added W atom in organosilicate glass (SiCOH), methyl-to-silicon ratio 2:3, charge +2, Fermi level at mid-gap, mean over cells' lowest sites by r2SCAN+rVV10 on r2SCAN geometries (remark: not checked against measurements; the glass is a bond-switching model) => solution energy referenced to bulk W 7.24 eV, solution energy relative to an isolated W atom -1.11 eV
RuTi in Pm-3m, Ga_Ti defect, rich limits set by the pure elements or spontaneous vacancies, ignoring other compounds by r²SCAN (remark: not checked against measurements) => solution energy of Ga under Ru-rich conditions, relative to bulk Ga -1.46 eV, solution energy of Ga under Ti-rich conditions, relative to bulk Ga 0.24 eV
IrO2 (iridium oxide) in P42/mnm, La_Ir defect, rich limits set by the pure elements or spontaneous vacancies, ignoring other compounds by RPBE on r2SCAN geometries (remark: not checked against measurements) => solution energy of La under Ir-rich conditions, relative to bulk La -4.11 eV, solution energy of La under O-rich conditions, relative to bulk La -5.94 eV
TiSi (titanium monosilicide) in Pnma, Be_Ti defect by RPBE on r2SCAN geometries (remark: not checked against measurements) => dissolution energy of Be with elemental bulk Be and Ti as reference states 3.15 eV
TaSi2 in P6222, K on Ta's site, rich limits set by the pure elements or spontaneous vacancies, ignoring other compounds by RPBE on r2SCAN geometries (remark: not checked against measurements) => solution energy of K under Ta-rich conditions, relative to bulk K 6.83 eV, solution energy of K under Si-rich conditions, relative to bulk K 5.49 eV
Ti5Si3 (pentatitanium trisilicide) in P63/mcm, Y_Ti defect, the lowest of the inequivalent sites by RPBE on r2SCAN geometries (remark: not checked against measurements) => dissolution energy of Y with elemental bulk Y and Ti as reference states 0.80 eV
IrAl in Pm-3m, Rh_Al defect by PBEsol on r2SCAN geometries (remark: not checked against measurements; may not be converged with the cell's size) => dissolution energy of Rh with elemental bulk Rh and Al as reference states 2.67 eV
RuAl (ruthenium aluminide) in Pm-3m, Y_Al defect by optB86b-vdW on r2SCAN geometries (remark: not checked against measurements) => dissolution energy of Y with elemental bulk Y and Al as reference states 1.70 eV
RhAl (rhodium aluminide) in Pm-3m, phosphorus trapped by the rhodium vacancy, P next to 8 Al and 6 Rh, including the vacancy's formation, P taken from P2 gas, removed Rh referred to the pure element by PBEsol on rescaled r2SCAN geometries (remark: not checked against measurements) => dissolution energy neglecting zero-point vibrations 2.15 eV, ΔE_sol (with r2SCAN ZPE correction) 2.16 eV
PtAl2 (platinum dialuminide) in Fm-3m, W_Pt defect by RPBE on r2SCAN geometries (remark: not checked against measurements) => dissolution energy of W with elemental bulk W and Pt as reference states 4.78 eV
Ti2AlC in P63/mmc, Ir_Al defect by r²SCAN (remark: not checked against measurements) => dissolution energy of Ir with elemental bulk Ir and Al as reference states 0.45 eV
Mo3Al in Pm-3n, Bi on Al's site by PBEsol on r2SCAN geometries (remark: not checked against measurements) => dissolution energy of Bi with elemental bulk Bi and Al as reference states 2.71 eV
Mo3Si (trimolybdenum silicide) in Pm-3n, Ir_Mo defect by RPBE on r2SCAN geometries (remark: not checked against measurements) => dissolution energy of Ir with elemental bulk Ir and Mo as reference states 0.81 eV
Ti3SiC2 (titanium silicon carbide) in P63/mmc, Ta_i defect by PBEsol on r2SCAN geometries (remark: not checked against measurements; it pushes an atom of Ti off its site) => solution energy of Ta relative to bulk Ta 2.46 eV
excess Cd atom in non-crystalline Si3N4, charge +1, Fermi level at mid-gap, mean over cells' lowest sites by r²SCAN (remark: not checked against measurements; a learned potential made the glass; the guest binds to a flaw of the glass in some cells; charge or spin leaves the guest in some cells) => solution energy referenced to bulk Cd 1.87 eV, solution energy relative to an isolated Cd atom 0.80 eV
ZrSi2 (zirconium disilicide) in Cmcm, K_Si defect, the lowest of the inequivalent sites by PBEsol on r2SCAN geometries (remark: not checked against measurements) => dissolution energy of K with elemental bulk K and Si as reference states 4.36 eV
Ru2Al3 in I4/mmm, Zr_Ru defect, rich limits set by the pure elements or spontaneous vacancies, ignoring other compounds by r²SCAN (remark: not checked against measurements) => solution energy of Zr under Ru-rich conditions, relative to bulk Zr 1.61 eV, solution energy of Zr under Al-rich conditions, relative to bulk Zr -0.30 eV
glassy Al2SiO5, one Ne atom, at one cell's lowest site, centred 2.49 Å from the nearest atom of the undisturbed glass, closest contact Ne to O 2.69 Å by r2SCAN on r2SCAN+rVV10 geometries (remark: not checked against measurements; a learned potential made the glass; bonds of the glass change; counted from a lower form of the glass) => dissolution energy (referenced to the free gas, negative if favorable) 0.14 eV
NbAl3 (niobium trialuminide) in I4/mmm, La_Al defect, the lowest of the inequivalent sites, rich limits set by the pure elements or spontaneous vacancies, ignoring other compounds by RPBE on r2SCAN geometries (remark: not checked against measurements) => solution energy of La under Nb-rich conditions, relative to bulk La 2.48 eV, solution energy of La under Al-rich conditions, relative to bulk La 3.04 eV
ZrC (zirconium carbide) in Fm-3m, Li_Zr defect by optB86b-vdW on r2SCAN geometries (remark: not checked against measurements) => dissolution energy of Li with elemental bulk Li and Zr as reference states 6.13 eV
Mo2N (dimolybdenum nitride) in I41/amd, Os_i defect by RPBE on r2SCAN geometries (remark: not checked against measurements; the host's order may not be its lowest; the perfect host can distort, which makes this less sure; a lower, disordered structure isn't counted) => solution energy of Os relative to bulk Os 5.79 eV
an extra W atom in hydrogenated amorphous silicon, with 10% H, charge 0, mean over cells' lowest sites by PBEsol on r2SCAN geometries (remark: not checked against measurements; a learned potential made the glass; this method may prefer other sites) => solution energy referenced to bulk W -0.17 eV, solution energy relative to an isolated W atom -9.32 eV
excess Ag atom in non-crystalline GeSe, charge +1, Fermi level at mid-gap, mean over cells' lowest sites by PBEsol on r2SCAN geometries (remark: not checked against measurements; a learned potential made the glass) => solution energy referenced to bulk Ag 0.05 eV, solution energy relative to an isolated Ag atom -3.04 eV
TiSi2 (titanium disilicide) in Cmcm, sulfur trapped by the silicon vacancy, the lowest of the inequivalent Si sites, S next to 8 Si and 4 Ti, including the vacancy's formation, S taken from H2S with release of H2, removed Si referred to the pure element by RPBE on rescaled r2SCAN geometries (remark: not checked against measurements) => dissolution energy neglecting zero-point vibrations 1.35 eV, ΔE_sol (with r2SCAN ZPE correction) 1.26 eV